First-principles data

| crystal | space group | case | theory | remark | result |
|---|---|---|---|---|---|
| the reaction Mo(CH2CHCHCH2)2* → Mo(CH2CHCHCH2)(CH2CHCHCH)* + H* on Mo(110) | - | - | rev-vdW-DF2 | - | net atomic Bader charges summed over the adsorbate in the transition state -2.36 e; ZPE correction to the forward barrier -0.15 eV |
| unfunctionalized a-InGaZnO4 | - | reaction SiCl4 → SiCl3* + Cl* (dissociative adsorption), 1.16 nm² cell | RPBE//r2SCAN+rVV10 | r2SCAN+rVV10 missed its lab check on barriers; one patch of a glass that a learned potential made | energy barrier relative to the adsorbed reactants 0.27 eV; TS energy relative to isolated reactants 0.71 eV; reverse barrier, largest rise from a minimum to a saddle 1.90 eV; effective barrier (largest climb from any state to a later one along the reaction path) 0.71 eV |
| C on Si's site near the interface of SiO2 on the polar faces of 4H-SiC | - | 5.2 Å into the amorphous SiO2 from interface 2, the C face, (000-1), of 4H-SiC against SiO2, at a site bonded to 4 O | r²SCAN | one site in one model; one charge is only metastable; not converged with the cell's size; the same calculation in HSE06 missed its lab check | defect level (0/-2) above EV of 4H-SiC 3.29 eV |
| Ge–Ge scission by F⁻ in aqueous media (germanium modeled as the GeH2(GeH3)–GeH3 cluster) | - | 2 further explicit waters, etchant at 1 mol/L, direct path with no adduct | r2SCAN-D4/SMD//B3LYP-D4 | this method missed its lab check; ωB97M-V's barriers for Ge and SiGe are far above those from measured etch rates | Δ‡G at 25 °C (greatest increase from the reactants or any preceding local minimum) 130.5 kJ mol⁻¹; base-10 logarithm of the per-bond Eyring rate in s⁻¹ at 25 °C and an etchant concentration of 1 mol L⁻¹ -10.1 |
| Ga_Al near the a-Al2O3/a-InGaZnO4 interface | - | 2.0 Å into the amorphous Al2O3 from interface 2, at a site bonded to 4 O, Fermi level at the VBM of amorphous InGaZnO4, against α-Ga and fcc Al | HSE06 | one site in one model; a hybrid's energy for a metal is a doubtful reference; not checked against measurements | defect formation energy E_f for q = 0 3.04 eV |
| 4H-SiC | P6_3mc, #186 | Mg(Si)-Sc(Si) complex, 4H polytype, charge 0, spin 3/2, on the hexagonal site of Si and the quasi-cubic site of Si, about Cs symmetry, nucleus: C with 2 Si at 1.82 Å, 1 Mg at 2.08 Å and 1 Sc at 2.10 Å, with the most spin | PBEsol on HSE06 geometries | the ground state is unsure | isotropic ¹³C hyperfine coupling constant 10.7 MHz; b(¹³C) (where A∥ = a + 2b) 13.3 MHz; net unpaired spin inside the atomic Voronoi polyhedron 0.494 electrons |
| homogeneous gas-phase protolytic reaction between Ti(CH3O)Cl3 and CH3OH producing Ti(CH3O)2Cl2 and HCl | - | - | transition-state theory with Eckart tunneling on PBE0-D3(BJ)//ωB97X-D3(BJ) | the same calculation in ωB97M-V missed its lab check on rates | log10 of the high-pressure-limit rate constant (cm³ molecule⁻¹ s⁻¹) at 100 °C -16.5; log10 of the high-pressure-limit rate constant (cm³ molecule⁻¹ s⁻¹) at 200 °C -16.0; log10 of the high-pressure-limit rate constant (cm³ molecule⁻¹ s⁻¹) at 300 °C -15.6; log10 of the high-pressure-limit rate constant (cm³ molecule⁻¹ s⁻¹) at 400 °C -15.4 |
| Ti solute at the Σ19(331)[1-10] STGB in fcc Cu | - | 0.9 solute atoms per nm² | RPBE | the same calculation in r2SCAN missed its lab check | segregation energy at the most stable site, relative to the most stable site in bulk Cu (negative = bound) -0.29 eV |
| Si2H6* dissociation to SiH3SiH2* + H* over Si-precovered, Si-terminated tetragonal WSi2(112) (14.5 adatoms/nm²) | - | 1.24 nm² cell | optB88-vdW//rev-vdW-DF2 | the same calculation in rev-vdW-DF2 missed its lab check on clean surfaces' barriers; the surface itself rearranges; the layer rearranges into a lower form than its reference; an adsorbed state may be short-lived; the search may have missed a lower arrangement of the layer | activation energy from the adsorbed reactant 0.37 eV |
| AlN | P6_3mc, #186 | ordered substitutional alloy with Bi occupying 1/8 of the N sites, wurtzite structure, neutral Al8N7Bi cell of symmetry P3m1, in tension along [0001], other stresses relaxed | RPBE | - | true stress at 1% elongation 2.81 GPa; true stress at 2.5% elongation 6.81 GPa; true stress at 5% elongation 12.6 GPa; true stress at 6.2% elongation 14.8 GPa; true stress at 7.5% elongation 16.5 GPa; true stress at 8.8% elongation 17.0 GPa |
| amorphous indium gallium zinc oxide with an atomic ratio of In:Ga:Zn = 2:1:2 | - | O atom (bonded to 2 In and 1 Ga; 3.30 Å from the defect) at an O vacancy with one H 2.3 Å away (charge -1; as H on metal; the missing O was bonded to 2 In and 1 Zn; the metals nearest to the vacant site are In at 1.6 Å, In at 1.8 Å, Zn at 2.3 Å, Zn at 2.8 Å and Zn at 3.3 Å) | r²SCAN | not checked against measurements; a learned potential made the glass; metals trap two of the electrons, and in HSE06 such forms are almost never as stable as charge +1; without the cell's charged background, about 0.2 eV higher per unit of positive charge; with the core hole its sign may differ | ΔEB(O 1s, initial state) with respect to the pristine-film O average 0.13 eV; O 1s binding energy shift without final-state effects, relative to the same atom in the absence of the defect -0.28 eV |
| OsAl | Pm-3m, #221 | vacancy-assisted Co migration, on Al's site, paired with a vacancy of Al | RPBE on r2SCAN geometries | - | magnetic moment of Co at the transition state 1.14 μ_B |